{"compound": "Ti2Mn2Co2GaAl", "space_group": "P-4m2", "system": "neutral Co-on-Ti antisite (site 2 of 2), 32-atom cell", "method": "DFT (r2SCAN)", "remark": "doubtful", "density of states N(E) averaged over approximately E_F ± 0.4 eV [states/eV per atom]": 0.685, "spin polarization near E_F [%]": -27.50, "net spin magnetization integrated over the cell [μB]": 37.14, "highest spin magnetic moment among all atomic sites [μB]": 3.656}
{"compound": "YIn3", "space_group": "C2/m, #12", "system": "neutral vacant yttrium site (site 2 of 2), 36-atom cell", "method": "hybrid DFT (HSE06)", "density of states N(E) averaged over approximately E_F ± 0.4 eV [states/eV per atom]": 0.385}
{"compound": "AgGaSe2 (silver gallium selenide)", "space_group": "P-4m2, #115", "system": "neutral argon at an interstitial site, 32-atom cell", "method": "HSEsol", "theoretical largest spacing between adjacent energy levels near the Fermi level [eV]": 0.834, "theoretical HOMO-LUMO gap [eV]": 0.834, "lab value": "undoped AgGaSe2 (chalcopyrite, I-42d): band gap 1.83 eV (300 K)"}
{"compound": "ordered Sn0.125Ge0.25Si0.625", "space_group": "Amm2, #38", "system": "carbon substituting for tin, 1 in 4", "method": "DFT (r2SCAN)", "substitution energy [eV]": 0.8}
{"compound": "TaPd3", "space_group": "P21/m", "method": "DFT (PBEsol)", "density of states N(E) averaged over approximately E_F ± 0.4 eV [states/eV per atom]": 0.435, "modulus of rigidity (Hill average) [GPa]": 91.74, "Young's modulus E in the Hill approximation [GPa]": 243.9, "ν_H": 0.329, "longitudinal acoustic velocity (polycrystalline average) [km s⁻¹]": 5.093, "transverse acoustic velocity v_T in polycrystalline form [km s⁻¹]": 2.570}
{"compound": "Nb5W2Mo5", "space_group": "C2/m", "system": "neutral Mo vacancy (next to 2 Mo and 6 Nb), 36-atom cell", "method": "r2SCAN+SOC", "density of states N(E) averaged over approximately E_F ± 0.4 eV [states/eV per atom]": 0.657}
{"compound": "NbNi9Si2", "space_group": "P4/mmm, #123", "system": "germanium substituting for silicon, 1 in 8", "method": "DFT (PBEsol)", "density of states N(E) averaged over approximately E_F ± 0.4 eV [states/eV per atom]": 0.521}
{"compound": "Fe5Pt4Pd", "space_group": "P4/mmm", "method": "hybrid DFT (HSE06)", "remark": "doubtful: it includes the strain energy of another functional's geometry", "formation energy per atom [eV per atom]": -0.5}
{"compound": "Ga2Al3As4Sb", "space_group": "Imm2", "method": "DFT-LDA", "remark": "doubtful: it includes the strain energy of another functional's geometry", "formation energy per atom [eV per atom]": -0.4}
{"compound": "(100)-oriented Cs3H2F surface", "space_group": "I4/mmm, #139", "system": "10.8 Å film", "method": "DFT-LDA", "remark": "doubtful: it includes the strain energy of another functional's geometry", "surface energy per unit area [J m-2]": 0.3}
{"compound": "Sc5Bi", "space_group": "Cmmm", "system": "(100) surface, 4.5 Å film", "method": "DFT-LDA", "remark": "doubtful: it includes the strain energy of another functional's geometry", "surface energy per unit area [J m-2]": 1.3}
{"compound": "(100)-oriented TiIr2 surface", "space_group": "Cmmm, #65", "system": "7.7 Å film", "method": "r2SCAN+rVV10", "theoretical band gap [eV]": 0.0}
{"compound": "Cs2CuMnI3Cl3", "space_group": "Fmm2, #42", "method": "TM", "net magnetization [μB/atom]": 0.4}
{"compound": "(11-20)-oriented TiIr2RhAl4 surface", "space_group": "R-3m, #166", "system": "6.4 Å film", "method": "HISS", "remark": "not the ground state", "vacuum work function [eV]": 4.9}
{"compound": "CaInClBr2", "space_group": "Cmcm, #63", "system": "neutral vacant bromine site, 30-atom cell", "method": "DFT (r2SCAN)", "net spin magnetization integrated over the cell [μB]": 1, "highest spin magnetic moment among all atomic sites [μB]": 0.140}
{"compound": "(100)-oriented V5Ga3 surface", "space_group": "I-4m2, #119", "system": "7.3 Å film", "method": "PET-OMAD-S (machine-learned potential)", "surface energy per unit area [J m-2]": 2.2}